crystal	system	functional	remark	result
oxidative reaction of H2O2 with the Si–H bond of the silicon model cluster SiH(SiH3)2–H in aqueous medium	1 further explicit water, etchant at 1 mol/L, multistep oxidation	LC-ωPBE-D3(BJ)/SMD//B3LYP-D4	this method missed its lab check; the change with temperature is unreliable	log10 of the Eyring rate per bond in s⁻¹ (80 °C, 1 mol/L of etchant) -14.2
aqueous reaction between the NH2O⁻ anion and Si(OH)F2-CH2SiH3 (a cluster analogue of SiC or SiCO) that breaks the Si–C linkage	associative attack at 1 molar etchant, with 3 more water molecules included explicitly	DLPNO-CCSD(T)/CBS//B3LYP-D4 plus ωB97M-V/SMD solvation	this method missed its lab check; the change with temperature is unreliable	log10 of the Eyring rate per bond in s⁻¹ (80 °C, 1 mol/L of etchant) -5.8
splitting of the silicon model compound Si(SiH3)(OH)2-SiH3 at the Si-Si bond by the OH⁻ anion in water	etchant at 1 mol/L, no additional explicit waters, associative path	DLPNO-CCSD(T)/CBS//B3LYP-D4 plus ωB97M-V/SMD solvation	this method missed its lab check; the change with temperature is unreliable; with so few waters the barrier may be far off	log10 of the Eyring rate per bond in s⁻¹ (80 °C, 1 mol/L of etchant) 3.9
wet-etch step in which liquid water breaks the Si-H bond of the silicon model cluster SiH(SiH3)(OH)-H	in neat water with 3 additional explicit waters, associative route	PBE0-D3(BJ)/SMD//B3LYP-D4	this method missed its lab check; the change with temperature is unreliable	log10 of the Eyring rate per bond in s⁻¹ (80 °C, in pure water) -2.0; log10 of the Eyring rate per bond in s⁻¹ (160 °C, in pure water) -0.8
F⁻-induced Si–N bond scission in SiF3-N(SiH3)2 (a cluster representing silicon nitride) in water	1 extra explicit H2O, 1 M etchant, associative mechanism	DLPNO-CCSD(T)/CBS//B3LYP-D4 plus ωB97M-V/SMD solvation	this method missed its lab check; the change with temperature is unreliable; with so few waters the barrier may be far off; ωB97M-V's Si-N barriers are far below those from measured etch rates	log10 of the Eyring rate per bond in s⁻¹ (80 °C, 1 mol/L of etchant) 0.5
aqueous oxidation of the Si-Sb bond of SiH2(OH)-SbH2 (a cluster model of antimony-doped silicon) by peracetic acid	3 additional explicit water molecules, 1 M etchant, stepwise oxidation	PBE0-D3(BJ)/SMD//B3LYP-D4	this method missed its lab check	log10 of the Eyring rate per bond in s⁻¹ (25 °C, 1 mol/L of etchant) -0.2
aqueous reaction of HF with B(OH)2-OSi(OH)3 (a model cluster for borosilicate glass) that breaks the B–O bond	associative attack at 1 molar etchant, with 6 more water molecules included explicitly	r2SCAN-D4/SMD//B3LYP-D4	this method missed its lab check; the change with temperature is unreliable	log10 of the Eyring rate per bond in s⁻¹ (80 °C, 1 mol/L of etchant) 6.3
the aqueous cleavage of the Ti-N bond of Ti(NH2)3-NHTi(NH2)3 (a cluster model of a nitrogen-rich nitride of Ti) by water	3 further explicit waters, in pure water, hydrolysis	ωB97M-V/SMD//B3LYP-D4	this method missed its lab check; the metal has fewer neighbors than in many solids, so may react far more easily than its film; the metal may hold too few waters; ωB97M-V's barriers on metals are below measured ones; forms with a further bridge, which can be much lower, were left out	log10 of the Eyring rate per bond in s⁻¹ (25 °C, in pure water) 7.6